formula  case  theory  remark  dissociation energy at 0 K [eV]
AlI⁺ + H dissociation pathway of isolated AlHI⁺  -  ωB97M-V//ωB97X-D3(BJ)  not checked against measurements  3.14
CoCl(C2H4)⁻ formation by gas-phase elimination of atomic Cl from CoCl2(C2H4)⁻  -  ωB97M-V//ωB97X-D3(BJ)  not checked against measurements; spin-contaminated  4.67
gas-phase unimolecular decomposition of the IrO(OH) cation to the IrO cation and neutral OH  -  ωB97M-V//ωB97X-D3(BJ)  not checked against measurements  4.07
Mn(CO)3⁻ formation by gas-phase elimination of atomic Br from MnBr(CO)3⁻  -  ωB97M-V//ωB97X-D3(BJ)  not checked against measurements; the double hybrid and the other functionals disagree; a ground state's spin is unsure; spin-contaminated  4.39
loss of a neutral Cl atom from gaseous AsCl⁻ to give As⁻  -  ωB97M-V//ωB97X-D3(BJ)  not checked against measurements  3.69
gas-phase dissociation Hf(SiCl3)Cl3⁺ (rearranged) → HfCl3 + SiCl3⁺  -  ωB97M-V//ωB97X-D3(BJ)  not checked against measurements  1.92
gas-phase dissociation C2F4⁻ → CF2⁻ + CF2  parent molecule: tetrafluoroethylene  ωB97M-V//ωB97X-D3(BJ)  not checked against measurements; the ion is at best metastable  2.62
the gas-phase dissociation Rh(MeCp)2⁻ → Rh(MeCp)⁻ + MeCp  -  ωB97M-V//ωB97X-D3(BJ)  not checked against measurements; a ground state's spin is unsure  3.43